Simulation summary

single Co adatom on the Al(111) surface whose outermost layer is one-quarter Ti by r²SCAN+rVV10 (remark: functionals disagree on its spin; the added element's arrangement is assumed) => shortest distance to an Al atom at the transition state of the lowest-barrier hop 2.33 angstrom, h_TS of the easiest hop (zero at the clean surface's outermost atom) 1.57 angstrom, absolute Hirshfeld spin moment of the adatom at the saddle point of the easiest hop 1.87 μ_B